hexagonal WPBr (P6̄m2), at the lattice parameters of WPI | vdW-DF-cx | density of states within about 0.2 eV of the Fermi level: 0.985 states/eV per atom
orthorhombic MnCoPd₂ (Pmmm) | DFT (r2SCAN) | density of states within about 0.2 eV of the Fermi level: 0.700 states/eV per atom | mean Fermi velocity: 3.665 10⁵ m/s | spin polarisation near the Fermi level: -61.76 % | largest spin moment on one atom: 4.012 μB